First-principles data

C15 NbCr<sub>2</sub> (space group Fd-3m, #227), molybdenum substituting for chromium, 1 out of 16
functional: DFT (LDA)
remark: doubtful
near-Fermi-level density of states (DOS, window half-width ≈ 0.4 eV): 1.077 states/eV per atom

TiVCN (space group R3m, #160), neutral vacancy on the carbon sublattice, 28-atom supercell
functional: r2SCAN+rVV10
near-Fermi-level density of states (DOS, window half-width ≈ 0.4 eV): 0.467 states/eV per atom

WMoN (space group I41md), B substituting for N, 25% B
functional: DFT-PBEsol
near-Fermi-level density of states (DOS, window half-width ≈ 0.4 eV): 0.481 states/eV per atom

Si10C8SnGe (space group P1)
functional: RPBE
near-Fermi-level density of states (DOS, window half-width ≈ 0.4 eV): 0.093 states/eV per atom

ThTc<sub>2</sub>Si<sub>2</sub> (space group I4/mmm, #139), tin substituting for silicon, at a (001) biaxial strain of +1.6% (ordered structure's axes), site fraction 1/10
functional: AM05
near-Fermi-level density of states (DOS, window half-width ≈ 0.4 eV): 0.889 states/eV per atom

YRu<sub>3</sub>AlSi (space group P-6m2, #187), titanium substituting for yttrium, 1 out of 6
functional: DFT-r2SCAN
near-Fermi-level density of states (DOS, window half-width ≈ 0.4 eV): 0.835 states/eV per atom

cobalt(II,III) sulfide (Co<sub>3</sub>S<sub>4</sub>) (space group I4<sub>1</sub>/amd, #141), iron substituting for cobalt (6-fold site), 1 out of 12
functional: DFT-r2SCAN
remark: doubtful
near-Fermi-level density of states (DOS, window half-width ≈ 0.4 eV): 0.411 states/eV per atom
spin polarization near the Fermi level: -47.48 %

Mg4AlSb (space group R-3m), Pb substituting for Mg (10-fold site), 1 in 16
functional: DFT-PBE
near-Fermi-level density of states (DOS, window half-width ≈ 0.4 eV): 0.250 states/eV per atom

delta-molybdenum mononitride (space group P6<sub>3</sub>mc, #186), sulfur substituting for nitrogen (site 2 of 2), dopant: S, 12.5%
functional: DFT-PBE
near-Fermi-level density of states (DOS, window half-width ≈ 0.4 eV): 0.436 states/eV per atom

Si<sub>2</sub>CGe (space group P3m1, #156), neutral fluorine interstitial, 36-atom supercell
functional: GFN1-xTB (tight binding)
near-Fermi-level density of states (DOS, window half-width ≈ 0.4 eV): 0.111 states/eV per atom

CuTi<sub>2</sub>S<sub>4</sub> (space group I4<sub>1</sub>/amd, #141), iron substituting for copper, 1 out of 4
functional: DFT-PBE
near-Fermi-level density of states (DOS, window half-width ≈ 0.4 eV): 0.590 states/eV per atom
spin polarization near the Fermi level: -30.78 %
net μ<sub>spin</sub> per cell: 1.551 μ_B
max. atomic spin moment m<sub>s</sub>: 2.737 μ_B

Sn<sub>3</sub>Ge<sub>5</sub> (space group P-43m, #215)
functional: DFT-r2SCAN
near-Fermi-level density of states (DOS, window half-width ≈ 0.4 eV): 0.046 states/eV per atom
Hill-averaged shear modulus G<sub>H</sub>: 38.53 GPa
modulus of elasticity (Hill average): 94.47 GPa
mixing energy relative to Sn and Ge in the Fd-3m structure: 45.67 meV atom⁻¹
ν<sub>H</sub>: 0.226
Vickers hardness H<sub>V</sub> from an empirical formula: 5.819 GPa

HfNbS4 (space group P-3m1), neutral Hf-on-Nb antisite, 24-atom cell
functional: DFT (LDA)
near-Fermi-level density of states (DOS, window half-width ≈ 0.4 eV): 0.304 states/eV per atom

MoRu<sub>7</sub> (space group Cmm2, #35), lead substituting for molybdenum, 1 out of 4
functional: DFT-PBE
near-Fermi-level density of states (DOS, window half-width ≈ 0.4 eV): 0.806 states/eV per atom

GeCu2O4 (space group Fddd), Sb substituting for Ge, 1 in 4
functional: PBE+D3
near-Fermi-level density of states (DOS, window half-width ≈ 0.4 eV): 0.479 states/eV per atom

HfZrNbN3 (space group I4mm), neutral Nb-on-Hf antisite, 30-atom cell
functional: DFT-PBEsol
near-Fermi-level density of states (DOS, window half-width ≈ 0.4 eV): 0.348 states/eV per atom

Hf<sub>2</sub>VC<sub>3</sub> (space group P2/m, #10)
functional: DFT-PBE
near-Fermi-level density of states (DOS, window half-width ≈ 0.4 eV): 0.348 states/eV per atom

SnMoS2Se2 (space group P3m1), neutral Mo vacancy (site 2 of 2), 36-atom cell
functional: rVV10
near-Fermi-level density of states (DOS, window half-width ≈ 0.4 eV): 0.445 states/eV per atom

TaNbAl6 (space group C2/m), neutral Nb-on-Al antisite (next to 8 Al, 3 Nb and 1 Ta), 24-atom cell
functional: DFT (LDA)
near-Fermi-level density of states (DOS, window half-width ≈ 0.4 eV): 0.329 states/eV per atom

niobium(IV) diphosphate (NbP<sub>2</sub>O<sub>7</sub>) (space group Pa-3, #205), vanadium substituting for niobium, 1 out of 4
functional: DFT (LDA)
remark: doubtful
near-Fermi-level density of states (DOS, window half-width ≈ 0.4 eV): 0.338 states/eV per atom
spin polarization near the Fermi level: 50.97 %

CaNi<sub>4</sub>PbSi<sub>2</sub> (space group P-6m2, #187), copper substituting for nickel (7-fold site), 1 out of 16
functional: DFT-PBEsol
near-Fermi-level density of states (DOS, window half-width ≈ 0.4 eV): 0.578 states/eV per atom

HfTiSi<sub>2</sub> (space group Pmc2<sub>1</sub>, #26), zirconium substituting for titanium, dopant: Zr, 25%
functional: DFT-PBEsol
near-Fermi-level density of states (DOS, window half-width ≈ 0.4 eV): 0.355 states/eV per atom

TaTiB4 (space group P6/mmm)
functional: DFT-PBE
near-Fermi-level density of states (DOS, window half-width ≈ 0.4 eV): 0.244 states/eV per atom

Ge3C (space group P2/m)
functional: GFN1-xTB (tight binding)
near-Fermi-level density of states (DOS, window half-width ≈ 0.4 eV): 0.192 states/eV per atom